{"formula": "Na2LiTeF", "sg": "P4/mmm, No. 123", "xc": "r2SCAN", "remark": "doubtful: the cell and its end members may not have kept one structure", "energy of mixing ΔE_mix (reference states: Na3TeF and Li3TeF, both in space group Pm-3m) [meV/atom]": 36.67}